- shorted FeCAP made of (001)-oriented Pca21 Hf0.5Zr0.5O2 and (100)-oriented, oxygen-terminated RuO2 electrodes, 8 cation planes thick, ordered alloy, rutile RuO2 strained to fit the film, abrupt single-domain model, polarization counted from cubic fluorite, with 1/2 N added for each outermost cation at its top interface, polarized away from the top interface: r2SCAN+rVV10 (remark: not checked against measurements; sensitive to spin) electric displacement field in the film's middle 35.3 μC/cm²
- a shorted capacitor of tetragonal (P4mm) PbZr0.5Ti0.5O3 (001) between Pd(001) electrodes, 16 cation planes thick, ending in (Zr,Ti)O2 below and PbO above, ordered alloy, fcc Pd strained to fit the film, single domain, polarized toward the top interface: r2SCAN+rVV10 (remark: not checked against measurements; sensitive to the k-mesh; sensitive to spin) electric displacement field in the film's middle 86.9 μC/cm²